rev-vdW-DF2 run on cyclo[CH2CH2CH2CH2CH2] adsorbate on the Si-terminated (110) surface of Mo5Si3 finished: longest C-C bond length within the adsorbate = 1.55 Å
rev-vdW-DF2 run on Rh(hfac)(CO)2 adsorbed on Rh(111) precovered with 15.9 Zn per nm², 1.57 nm² cell, hfac: hexafluoroacetylacetonate finished: longest C-C bond length within the adsorbate = 1.52 Å, longest C-F bond length within the adsorbate = 1.37 Å